Computed values

Bi3Sb2Se in P-3m1 | r²SCAN | density of states within about 0.2 eV of the Fermi level 0.611 states/eV per atom
WFe2 in Fd-3m, no. 227 | r2SCAN+rVV10 | density of states within about 0.2 eV of the Fermi level 0.976 states/eV per atom | spin polarisation near the Fermi level 2.41 % | largest spin moment on one atom 2.462 μB
WMo5 in Cmmm, no. 65 | GGA-PBEsol | density of states within about 0.2 eV of the Fermi level 0.592 states/eV per atom
Sc6Al2CN in Fm-3m, -1.2% uniaxial strain along [111] | MS1 | density of states within about 0.2 eV of the Fermi level 0.318 states/eV per atom | energy relative to the unstrained cell 1.918 meV/atom | uniaxial stress, positive in tension -2.501 GPa
CSi3 in R3m, no. 160 | SCAN | density of states within about 0.2 eV of the Fermi level 0.133 states/eV per atom
Hf2S in P63/mmc, no. 194, +1.5% biaxial strain in the (0001) plane | GGA-PBEsol | density of states within about 0.2 eV of the Fermi level 0.385 states/eV per atom | energy relative to the unstrained cell 5.697 meV/atom | mean in-plane stress, positive in tension 3.359 GPa
MgLaNi2Bi2 in P-3m1 | r²SCAN | density of states within about 0.2 eV of the Fermi level 0.574 states/eV per atom
Al3Pt in Pm-3m, no. 221 | WC | density of states within about 0.2 eV of the Fermi level 0.437 states/eV per atom | mean Fermi velocity 6.778 10⁵ m/s